Simulation summary

* amorphous SiO2 dried to 1.4 free OH per nm², with strained Si atoms exposed, GeH4 adsorbed, lateral cell area: 1.45 nm²: HSE06-D3(BJ)//r2SCAN+rVV10 (remark: not checked against measurements; one patch of a glass that a learned potential made; the slab has a lower form) adsorption energy for molecular (undissociated) adsorption, negative if favorable -0.41 eV
* pristine Mo(110), Mo(CO)6 adsorbed on a full inhibitor layer of C6H6 (bound by C6H6 → C6H5* + ½ H2; 2.6 per nm²), less one molecule per cell,, lateral cell area: 1.54 nm²: r2SCAN+rVV10 (remark: not checked against measurements; the adsorbed molecule has taken so much charge that it has all but reacted) adsorption energy for molecular (undissociated) adsorption, negative if favorable -4.88 eV
* pristine W(110), Mo(C6H6)2 adsorbed on a full inhibitor layer of aniline (bound by aniline → C6H6N* + ½ H2; 2.0 per nm²), less one molecule per cell,, lateral cell area: 1.48 nm²: rev-vdW-DF2//r2SCAN+rVV10 (remark: not checked against measurements; a structure isn't fully relaxed) adsorption energy for molecular (undissociated) adsorption, negative if favorable -3.48 eV
* a-Si3N4 with an areal density of 4.3 per nm² for NH2 and 4.3 per nm² for NH, MoCl5 adsorbed on a full inhibitor layer of benzenethiol (bound by PhSH + NH2* → C6H5S* + NH3; 3.4 per nm²), less one molecule per cell,, lateral cell area: 1.16 nm²: r2SCAN+rVV10 (remark: not checked against measurements; one patch of a glass that a learned potential made; the slab has a lower form) adsorption energy for molecular (undissociated) adsorption, negative if favorable -1.28 eV